SrYSi in #139 (on the lattice of SrYGa) was studied in HSE06, where its density of states N(E) averaged over approximately E_F ± 0.2 eV equals 0.569 states/eV per atom.

CoAlSi in #11 (at 9 GPa) was studied in HSE06, where its density of states N(E) averaged over approximately E_F ± 0.2 eV equals 0.344 states/eV per atom.

Within r²SCAN-L, VIrAl2 in #123 is found to have a density of states N(E) averaged over approximately E_F ± 0.2 eV of 0.743 states/eV per atom and a mean Fermi velocity ⟨v_F⟩ of 3.686 10⁵ m/s.

Sc2CoAg in #123 (at 1.5 GPa) was studied in HSE06, where its density of states N(E) averaged over approximately E_F ± 0.2 eV equals 0.476 states/eV per atom, its degree of spin polarisation around E_F equals 16.80 % and its highest spin magnetic moment among all atomic sites equals 1.752 μ_B.

HfRePtSe6 in #156 (on the lattice of HfZrPtSe6) was studied in rVV10, where its density of states N(E) averaged over approximately E_F ± 0.2 eV equals 0.408 states/eV per atom, its degree of spin polarisation around E_F equals 37.69 % and its highest spin magnetic moment among all atomic sites equals 0.911 μ_B.

LuCuSi in P63mc (+1% biaxial strain in the (0001) plane) was studied in LDA (VWN), where its density of states N(E) averaged over approximately E_F ± 0.2 eV equals 0.189 states/eV per atom.

Cu3AlS4 in #121 was studied in vdW-DF3-opt2, where its density of states N(E) averaged over approximately E_F ± 0.2 eV equals 0.691 states/eV per atom.

Hf2ZrWN4 in #25 was studied in HSE06, where its density of states N(E) averaged over approximately E_F ± 0.2 eV equals 0.254 states/eV per atom.

Within r²SCAN+rVV10, LaTiRh2Zn in #119 (on the lattice of LaTiPt2Zn) is found to have a density of states N(E) averaged over approximately E_F ± 0.2 eV of 0.662 states/eV per atom.

Within LDA, Ta4ON in #119 is found to have a density of states N(E) averaged over approximately E_F ± 0.2 eV of 0.429 states/eV per atom.

Sn2AsSe in #166 was studied in HSE06, where its density of states N(E) averaged over approximately E_F ± 0.2 eV equals 0.454 states/eV per atom and its mean Fermi velocity ⟨v_F⟩ equals 7.505 10⁵ m/s.

MoRh in #65 (on the lattice of VRh) was studied in TM, where its density of states N(E) averaged over approximately E_F ± 0.2 eV equals 0.864 states/eV per atom and its mean Fermi velocity ⟨v_F⟩ equals 3.579 10⁵ m/s.

Pt2RhAl in #123 was studied in LDA, where its density of states N(E) averaged over approximately E_F ± 0.2 eV equals 0.673 states/eV per atom and its mean Fermi velocity ⟨v_F⟩ equals 4.876 10⁵ m/s.

SrTaIr2Al in I-4m2 (on the lattice of SrHfIr2Al) was studied in PBEsol+SOC, where its density of states N(E) averaged over approximately E_F ± 0.2 eV equals 0.678 states/eV per atom.

Ti2GaO in R3m was studied in LDA, where its density of states N(E) averaged over approximately E_F ± 0.2 eV equals 0.621 states/eV per atom and its mean Fermi velocity ⟨v_F⟩ equals 2.229 10⁵ m/s.

BaPt3 in R-3m (-3% uniaxial strain along [11-20]) was studied in BEEF-vdW, where its density of states N(E) averaged over approximately E_F ± 0.2 eV equals 0.610 states/eV per atom, its mean Fermi velocity ⟨v_F⟩ equals 5.202 10⁵ m/s, its strain energy equals 13.01 meV per atom and its uniaxial stress (tension positive) equals -5.528 GPa.

MgAuIn in F-43m (on the lattice of MgPtIn) was studied in LDA, where its density of states N(E) averaged over approximately E_F ± 0.2 eV equals 0.363 states/eV per atom and its mean Fermi velocity ⟨v_F⟩ equals 11.36 10⁵ m/s.

D022 VNi3 was studied in LDA, where its density of states N(E) averaged over approximately E_F ± 0.2 eV equals 0.642 states/eV per atom and its mean Fermi velocity ⟨v_F⟩ equals 2.816 10⁵ m/s.

Mg2RuIn in #194 was studied in HSE06, where its density of states N(E) averaged over approximately E_F ± 0.2 eV equals 0.462 states/eV per atom.

InWO4 in #65 was studied in mBEEF, where its density of states N(E) averaged over approximately E_F ± 0.2 eV equals 0.189 states/eV per atom.

Hf2MnRh in P4/mmm was studied in rSCAN, where its density of states N(E) averaged over approximately E_F ± 0.2 eV equals 0.227 states/eV per atom.

Within WC, Lu4N3 in #139 is found to have a density of states N(E) averaged over approximately E_F ± 0.2 eV of 0.282 states/eV per atom.

Ge2Sn4SiC in Amm2 (+1.6% uniaxial strain along [100], other dimensions held) was studied in HSE06, where its density of states N(E) averaged over approximately E_F ± 0.2 eV equals 0.112 states/eV per atom, its strain energy equals 1.983 meV per atom and its uniaxial stress (tension positive) equals 1.595 GPa.

Within optB86b-vdW, LaYRhGe in #38 is found to have a density of states N(E) averaged over approximately E_F ± 0.2 eV of 0.749 states/eV per atom and a mean Fermi velocity ⟨v_F⟩ of 2.932 10⁵ m/s.

W3Ti in #225 (on the lattice of W3Mo) was studied in PBEsol (remark: doubtful), where its density of states N(E) averaged over approximately E_F ± 0.2 eV equals 0.781 states/eV per atom.

Within GAM, CaAuSb in #186 (remark: doubtful: this method may have relaxed the cell to another structure than the given one) is found to have a density of states N(E) averaged over approximately E_F ± 0.2 eV of 0.110 states/eV per atom, an isotropic shear modulus μ (Hill approximation) of 19.18 GPa, a Hill Young's modulus E_H of 49.79 GPa, a C11 of 94.74 GPa, a C12 of 55.50 GPa and a C13 of 16.84 GPa.

Within PBEsol, FeRhCoSi in #216 is found to have a density of states N(E) averaged over approximately E_F ± 0.2 eV of 1.414 states/eV per atom, a mean Fermi velocity ⟨v_F⟩ of 2.008 10⁵ m/s, a degree of spin polarisation around E_F of -71.55 % and a highest spin magnetic moment among all atomic sites of 2.838 μ_B.

TaCr2N in #65 was studied in PBEsol, where its density of states N(E) averaged over approximately E_F ± 0.2 eV equals 0.714 states/eV per atom, its mean Fermi velocity ⟨v_F⟩ equals 3.108 10⁵ m/s, its isotropic shear modulus μ (Hill approximation) equals 97.35 GPa, its Hill Young's modulus E_H equals 261.8 GPa, its Poisson's ratio (Hill) equals 0.345 and its aggregate compressional wave velocity V_P equals 6.145 km s⁻¹.

GePb2C2Sn in P3m1 was studied in LDA, where its density of states N(E) averaged over approximately E_F ± 0.2 eV equals 0.422 states/eV per atom.

Zr4RuRh in #123 was studied in PBEsol+SOC, where its density of states N(E) averaged over approximately E_F ± 0.2 eV equals 0.823 states/eV per atom.

Within HSE06, CaPdAg4 in F-43m (-0.5% biaxial strain in the (111) plane) is found to have a density of states N(E) averaged over approximately E_F ± 0.2 eV of 0.247 states/eV per atom, a strain energy of 0.398 meV per atom and an avg. in-plane stress (+ = tension) of -0.677 GPa.

Ir2Ni in #164 (-1% uniaxial strain along [11-20]) was studied in LDA, where its density of states N(E) averaged over approximately E_F ± 0.2 eV equals 1.321 states/eV per atom, its mean Fermi velocity ⟨v_F⟩ equals 3.862 10⁵ m/s and its highest spin magnetic moment among all atomic sites equals 0.000 μ_B.